According to HSE06 ΔSCF on r2SCAN+rVV10 geometries, a Hf atom (in C8H25HfN4; bonded to 4 N, and to O and N of the surface) of reacted Hf(NMe2)4 (turned into C8H25HfN4 (with H from the slab, on N and O)) on aminated monoclinic HfO$_{2}$(001) with 3.8 × 10¹⁴ cm⁻² bridging NH$_{2}$ and 3.8 × 10¹⁴ cm⁻² bridging OH (coverage 0.95 per nm²) (remark: not checked against measurements; the surface is metastable, as it has a lower form; other products may be lower; less sure for a transition metal in a compound) has a Hf 4f7/2 chemical shift ΔE$_{B}$ relative to Hf with 4 N nearest neighbours in Hf(NMe2)4 vapour of -0.19 eV.